Compound & Space group & Method & Remark & Theoretical band gap [eV] \\
\hline
Pd5Ag6 & C2/m & DFT-r2SCAN & - & 0.00 \\
Cu2ZnGeTeS3 & Cm, monoclinic & DFT-HSE06 & - & 1.13 \\
ZrAu2Zn8 & Immm & DFT-r2SCAN & - & 0.00 \\
Sc3PdSn3 intermetallic & C2/m, monoclinic & DFT-r2SCAN & - & 0.00 \\
Na5CeS4 (sodium cerium sulfide) & Immm, orthorhombic & DFT-HSE06 & - & 3.32 \\
KCdNpCl6 (potassium cadmium neptunium chloride) & P-31c, trigonal & r²SCAN+U & - & 2.84 \\
K3Ag2HgF9 (potassium silver mercury fluoride) & C2/m, monoclinic & DFT-HSE06 & - & 0.48 \\
RuBr4 (ruthenium tetrabromide) & Cmmm, orthorhombic & DFT-HSE06 & - & 1.48 \\
MgGe(SO4)3 & R3c, rhombohedral & DFT-HSE06 & - & 4.86 \\
Tl3Pr2TmTe6 & C2/m & r²SCAN+rVV10 & 4f levels left out & 0.72 \\
Rb2ReH9 (rubidium rhenium hydride) & P-62m, hexagonal & DFT-HSE06 & - & 6.22 \\
Rb2CaCdCl6 (rubidium calcium cadmium chloride) & Fm-3m, cubic & DFT-HSE06 & - & 5.69 \\